First-principles data

DFT-HSE06 predicts that the C(i) defect in AlN (charge +1, spin 1/2, about Cs symmetry, nucleus: C with 1 N at 1.24 Å and 2 Al at 1.95 to 1.96 Å, part of the defect, 1.24 Å from the atom with the most spin) has a ¹³C isotropic hyperfine parameter a_iso of -17.8 MHz, a dipolar part of the ¹³C hyperfine interaction, (A∥ − A_iso)/2 of 33.9 MHz, a Voronoi spin population of the atom of 0.272 electrons, an atomic s spin population ρ_s (PAW sphere) of 0.003 electrons and a N_p↑ − N_p↓ in the atom's PAW sphere of 0.151 electrons.

r2SCAN+rVV10 predicts that Sr and Ge co-doped wurtzite GaN (12.5% and 12.5% of cation sites, respectively) (zero stress, single Ga36Sr6Ge6N48 SQS, monodomain state) (remark: not checked against measurements) has a piezoelectric modulus e33 of 0.72 C/m2, a piezoelectric modulus e31 of -0.33 C/m2, a piezoelectric modulus e15 of -0.33 C/m2 and a clamped-film piezoelectric coefficient e31,f of -0.56 C/m2.

HSE06 ΔSCF on r2SCAN geometries gives a random atom in amorphous InZnO_x (In/Zn = 1/3) (defect-free) (remark: not checked against measurements; a learned potential made the glass) an In 3d XPS binding-energy shift from the element's mean in the defect-free film (8-site average) of 0.01 eV, a XPS binding-energy shift of In 3d from the indium average in the defect-free film (lowest value among 8 sites) of -0.27 eV, a highest In 3d core-level shift among 8 sites, relative to the mean In 3d binding energy of the defect-free film of 0.24 eV, a 1σ spread of the In 3d core-level binding-energy shift over 8 sites of 0.18 eV, a mean In 3d binding energy of the 3 sites bound to 5 O minus that of all In atoms in the defect-free film of -0.04 eV and a mean In 3d binding energy of the 5 sites bound to 6 O minus that of all In atoms in the defect-free film of 0.04 eV.

ωB97X-D3(BJ) predicts that gaseous Si(NH2)3(NHSiCl2(CH2CH2CH3)) has a molecular dipole moment of 3.24 D.

ωB97M-V//ωB97X-D3(BJ) gives the gas-phase addition Mo((CH3)3CN)2(N(CH3)2)2 + H2 → MoH((CH3)3CNH)((CH3)3CN)(N(CH3)2)2 (remark: not checked against measurements) an enthalpy of the singlet transition state relative to the separated reactants at 298 K of 160.4 kJ mol⁻¹.

r2SCAN on HSE06 geometries gives the Co(In) defect in bixbyite In2O3 (space group Ia-3) (charge state 0, S = 2, In site with 6 O neighbors at 2.18 Å on average, approximate S6 symmetry) a total net spin on cobalt atoms of 3.10 electrons, a total net spin on indium atoms of 0.03 electrons and a total net spin on oxygen atoms of 0.87 electrons.

HSE06 ΔSCF on r2SCAN geometries gives a random atom in amorphous InGaZnO4 of low density (5.53 g/cm³) (defect-free) (remark: not checked against measurements; a learned potential made the glass) an In 3d XPS binding-energy shift from the element's mean in the defect-free film (16-site average) of 0.01 eV, a XPS binding-energy shift of In 3d from the indium average in the defect-free film (lowest value among 16 sites) of -0.45 eV, a highest In 3d core-level shift among 16 sites, relative to the mean In 3d binding energy of the defect-free film of 0.33 eV, a 1σ spread of the In 3d core-level binding-energy shift over 16 sites of 0.20 eV, a mean In 3d binding energy of the 6 sites bound to 5 O minus that of all In atoms in the defect-free film of 0.07 eV and a mean In 3d binding energy of the 10 sites bound to 6 O minus that of all In atoms in the defect-free film of -0.02 eV.

LC-ωPBE-D3(BJ)/SMD//B3LYP-D4 predicts that aqueous acid attack by H3O⁺ on cluster-modeled Sc2O3 (ScF2(H2O)-OSc(OH)2(H2O)) with hydrolytic Sc-O bond rupture (3 extra explicit H2O, [etchant] = 1 M, hydrolysis pathway) (remark: this method missed its lab check; includes the metal's uptake of water; the metal may hold too few waters; forms with a further bridge, which can be much lower, were left out) has a free energy of the pre-reaction complex with respect to the isolated reactants at 25 °C of -95.2 kJ mol⁻¹, a ΔG‡ (Sc–O cleavage, 25 °C, vs. separated reactants) of -43.5 kJ mol⁻¹ and a ΔG_PC relative to isolated reactants (T = 25 °C) of -86.5 kJ mol⁻¹.